Q: What does DFT (r2SCAN) give for Y2IrPdIn4 [Amm2, no. 38]?
A: The real permittivity ε′ at 633 nm is -0.95 and the optical dielectric constant (imaginary part, 633 nm) is 18.

Q: What does DFT (r2SCAN) give for LaSiAs3 [Pbca, no. 61]?
A: The real permittivity ε′ at 633 nm is 7.3 and the optical dielectric constant (imaginary part, 633 nm) is 3.8.

Q: What does DFT (r2SCAN) give for BaRuIn2Ga [P4/mmm, no. 123]?
A: The real permittivity ε′ at 633 nm is 14 and the optical dielectric constant (imaginary part, 633 nm) is 19.

Q: What does DFT (r2SCAN) give for SmNiSb2 [P4/nmm]?
A: The real permittivity ε′ at 633 nm is -0.88 and the optical dielectric constant (imaginary part, 633 nm) is 9.9.

Task: estimate the DFT (r2SCAN) result for CaAg5Zn7 [Imm2, no. 44].
Answer: real permittivity ε′ at 633 nm -21 and optical dielectric constant (imaginary part, 633 nm) 8.4

Task: estimate the DFT (r2SCAN) result for LaRhAg [Cmcm, no. 63].
Answer: real permittivity ε′ at 633 nm -1.6 and optical dielectric constant (imaginary part, 633 nm) 19

Q: What does DFT (r2SCAN) give for AgZnSb [Aem2]?
A: The real permittivity ε′ at 633 nm is 20 and the optical dielectric constant (imaginary part, 633 nm) is 29.

Q: What does DFT (r2SCAN) give for MgAgAuGa [F-43m, no. 216]?
A: The real permittivity ε′ at 633 nm is -2.7 and the optical dielectric constant (imaginary part, 633 nm) is 30.